* the reaction CH3CCH2* → CH3CCH* + H* on Mo(110): RPBE//rev-vdW-DF2 (remark: not checked against measurements) energy change of the surface reaction, each species adsorbed on its own -1.21 eV